Computed values

formula, space group, case, theory, remark, substitution energy E_sub [eV]
cubic diamond (carbon), -, "Al substitutional (AlC), 1 of 54 replaced", PET-MAD-S 1.6+D3(BJ) (machine-learned potential), -, 7.33
Cu6NiPt, "P4/mmm, tetragonal", "Zn-for-Ni substitution (ZnNi), 1 of 4 replaced", r²SCAN, doubtful: it includes the strain energy of another functional's geometry, -0.62
Ti3CN2, "P-1, triclinic", "As-for-N substitution (AsN) (site 3 of 3), 1 of 12 replaced", PET-MAD-S 1.6 (machine-learned potential), -, 4.84
AlGaNP, "P3m1, trigonal", "C-for-N substitution (CN), 1 of 9 replaced", MACE-MPA-0 (machine-learned potential), -, 2.18
AlSc3N4, "Cmmm, orthorhombic", "S-for-N substitution (SN) (next to 1 Al and 5 Sc), 1 of 16 replaced", PBE, doubtful: it includes the strain energy of another functional's geometry, 1.70
chalcopyrite copper gallium diselenide, "I-42d, tetragonal", "Pb-for-Cu substitution (PbCu), -1.6% (001) epitaxial strain, dopant fraction 1/8", WC, doubtful: it includes the strain energy of another functional's geometry, 1.47
magnesium oxide (MgO), "I4/mmm, tetragonal", "F-for-O substitution (FO), -1.2% (001) epitaxial strain, dopant fraction 1/16", SevenNet-l3i5 (machine-learned potential), -, 1.82
Zr3C2N, "P-31m, trigonal", "O-for-C substitution (OC) (site 1 of 3), 1 of 12 replaced", SevenNet-l3i5 (machine-learned potential), -, -4.07